DFT results

Within PBEsol, a neutral magnesium-on-indium antisite (site 1 of 2) in MgIn2HfO6 (R3) (cell size N_atoms = 40) is found to have a net spin moment of the cell of 1 μB and a largest spin moment on one atom of 0.093 μB. An antimony-for-selenium substitution (site 4 of 4) in BeZn3Se4 (R3m) (1 of 16 replaced) was studied in r2SCAN (remark: doubtful: the moment doesn't fit the electron count, so bands are partly filled on this k-mesh), where its net spin moment of the cell equals 0.778 μB and its largest spin moment on one atom equals 0.160 μB. Within PBEsol, N substituting for O (site 1 of 2) in MgBi2O6 (P42/mnm) (1 in 24) is found to have a net spin moment of the cell of 0.956 μB and a largest spin moment on one atom of 0.790 μB. A neutral bromine vacancy defect in NbCl2BrI (Immm) (cell size N_atoms = 30) was studied in r²SCAN+rVV10, where its net spin moment of the cell equals 3 μB and its largest spin moment on one atom equals 0.673 μB.